DFT results

Within r2SCAN, Mn<sub>2</sub>PdAl<sub>3</sub> in #123 is found to have a shortest Mn–Al bond length of 2.64 Å and a shortest Pd–Al bond length of 2.65 Å. SbP<sub>2</sub>O<sub>7</sub> in #14 was studied in r2SCAN, where its formation enthalpy equals -2.1 eV atom⁻¹. Within r²SCAN+rVV10, K3YSb2Se6 in C2/m is found to have a formation enthalpy of -1.2 eV atom⁻¹. MnPtCuGa in F-43m was studied in r2SCAN, where its absolute local spin moment on Mn including SOC equals 3.90 μ_B and its total spin magnetization with SOC equals 4.07 μB per formula unit. Within r2SCAN, recoil-free γ-ray resonance absorption by tin-119 in Sc<sub>3</sub>Pd<sub>3</sub>In<sub>2</sub>Sn in #38 is found to have a chemical isomer shift of tin relative to SnO<sub>2</sub> or CaSnO<sub>3</sub> of 1.67 mm/s, a Sn quadrupole splitting of -1.10 mm/s, an electric field gradient (EFG) V<sub>zz</sub> at tin nuclei of 12.9 ×10²¹ V/m² and a Sn-site field-gradient asymmetry parameter of 0.40. Cd2NiTeO6 in P21/c was studied in r²SCAN+U, where its mean Bader atomic volume of cadmium equals 13.5 Å^3, its mean Bader atomic volume of nickel equals 8.8 Å^3, its mean Bader atomic volume of tellurium equals 8.4 Å^3 and its mean Bader atomic volume of oxygen equals 11.7 Å^3. Within r²SCAN with spin–orbit coupling, Ba5P4 in Cmce is found to have a r2SCAN gap with SOC of 1.14 eV. CePa8 in I4/mmm was studied in r2SCAN, where its interband ε<sub>2</sub> averaged over 800–2500 nm equals 59. Within r²SCAN+rVV10, Ti<sub>2</sub>PTe<sub>2</sub> in #166 is found to have a λ<sub>dip</sub> (reflectance) of 580 nm and a dip reflectivity R<sub>dip</sub> of 45 %. anti-cotunnite Mg<sub>2</sub>Sn was studied in r2SCAN, where its electric field gradient (EFG) V<sub>zz</sub> at tin nuclei equals 4.05 ×10²¹ V/m² and its Sn-site field-gradient asymmetry parameter equals 0.91. Within r²SCAN+U, MnRh<sub>2</sub>O<sub>4</sub> in #227 is found to have a highest NQR transition frequency for O of 0.264 MHz. Within r2SCAN, Pd8SnP2 in C2/m is found to have a G of 38.3 GPa, an E of 107 GPa, a ν of 0.39, a ρ<sub>calc</sub> of 10.2 g/cm³, a bulk modulus (K) of 166 GPa and a universal anisotropy index A^U of 1.2. ScTa<sub>6</sub>Cl<sub>18</sub> in #148 was studied in r²SCAN shifted to the HSE06 gap, where its ordinary refractive index at 589 nm equals 1.89 and its refractive index along the c axis at 589 nm equals 1.84. double perovskite Ba<sub>2</sub>NiMoO<sub>6</sub> in #225 was studied in r²SCAN+U, where its m<sub>e</sub>* equals 2.20 mₑ. KH2PO4 in Fdd2 was studied in r2SCAN, where its valence-band separation E<sub>v1</sub> − E<sub>v2</sub> equals 0.00 eV. Within r2SCAN, Nb12AlSn3 in Pmmm is found to have a G of 39.0 GPa, an E of 109 GPa, a ν of 0.39, a ρ<sub>calc</sub> of 8.47 g/cm³, a bulk modulus (K) of 169 GPa and a universal anisotropy index A^U of 0.48. CaNiGe in #129 was studied in r2SCAN, where its CIELAB lightness equals 75, its a* (CIELAB colour) equals -7, its CIELAB b* (+ yellow, − blue) equals 11 and its metric chroma C*<sub>ab</sub> equals 13. LiCa2YSe4 in P2/m was studied in r2SCAN, where its calculated minimum direct band gap equals 1.66 eV. KCdSbBr<sub>6</sub> in #149 was studied in r²SCAN+rVV10, where its valence-band separation E<sub>v1</sub> − E<sub>v2</sub> equals 0.74 eV. Within r²SCAN+rVV10, Cs2PtCl4 in P4/mmm is found to have a Pugh ratio (K/G) of 1.71, a longitudinal speed of sound of 2.41 km s⁻¹, a sound velocity v<sub>T</sub> (shear mode) of 1.38 km s⁻¹, a mean sound speed of 1.53 km s⁻¹, a Debye characteristic temperature of 139 K and a minimum lattice contribution to the thermal conductivity of 0.27 W/mK. Within HSE06, Sr<sub>2</sub>Pt<sub>3</sub>Si in #25 is found to have a calculated energy band gap of 0.0 eV. Within r²SCAN+U, Li<sub>3</sub>V<sub>2</sub>O<sub>2</sub>(PO<sub>4</sub>)<sub>2</sub> in #2 is found to have a calculated energy band gap of 0.7 eV. Within r2SCAN, Sc<sub>6</sub>GeAs<sub>5</sub> in #12 is found to have a formation enthalpy of -1.4 eV atom⁻¹. Within r2SCAN, CuAlOSe in #129 is found to have a per-atom electron population of the occupied Cu(3d) states of 9.8, a copper 3d band centre (filled states only, Fermi level at zero) of -2.79 eV, a per-atom electron population of the occupied Al(3p) states of 0.8, an aluminum 3p band centre (filled states only, Fermi level at zero) of -6.00 eV, a per-atom electron population of the occupied O(2p) states of 5.1 and an oxygen 2p band centre (filled states only, Fermi level at zero) of -6.97 eV.